Calculated properties

perite PbBiO$_2$Cl (110), 5.1 Å film by DFT-HSE06 → surface formation energy 0.28 J/m²
hexagonal LaHg$_2$ (11$\bar{2}$0) (space group P6/mmm), 12.5 Å film by rev-vdW-DF2 (remark: doubtful: it includes the strain energy of another functional's geometry) → surface formation energy 0.95 J/m²
rhombohedral CsLiTlBi (11$\bar{2}$0) (space group R3m), 7.3 Å film by DFT-r2SCAN → surface formation energy 0.30 J/m²
monoclinic ordered In$_{0.5}$Ga$_{1.5}$NSb (010) (space group Cm), 7.6 Å film by r2SCAN+SOC (remark: doubtful: it includes the strain energy of another functional's geometry) → surface formation energy 0.34 J/m²